Simulation summary

S at a Σ = 13 (320)[001] symmetric tilt GB in face-centred cubic Cu, solute coverage of one atom per 0.69 nm² by DFT (PBEsol) (remark: only its sign in r2SCAN was checked against measurements) -> change in Griffith work of interfacial separation per solute atom (Rice-Wang, negative if embrittling), solute kept at the site where cleavage finds it -1.40 eV
Sc at the (10-11)[1-210] symmetric tilt grain boundary of hcp Ru, solute coverage of one atom per 0.66 nm² by DFT (PBEsol) (remark: only its sign in r2SCAN was checked against measurements) -> Rice-Wang embrittlement energy per solute atom, signed negative for embrittlers and positive for cohesion enhancers, solute at its lowest-energy site on either fracture surface -1.37 eV
C impurity at the bcc-Mo Σ11(113)[1-10] STGB, solute coverage of one atom per 0.99 nm² by RPBE (remark: only its sign in r2SCAN was checked against measurements) -> Rice-Wang embrittlement energy per solute atom, signed negative for embrittlers and positive for cohesion enhancers, solute at its lowest-energy site on either fracture surface 0.60 eV